{"compound": "F-43m ZnSe(100) on P63/mmc WSe2(0001), fit 2", "method": "r2SCAN+rVV10 with HSE06 band edges", "valence offset (film less substrate) [eV]": -0.215, "conduction offset (film less substrate) [eV]": 0.711}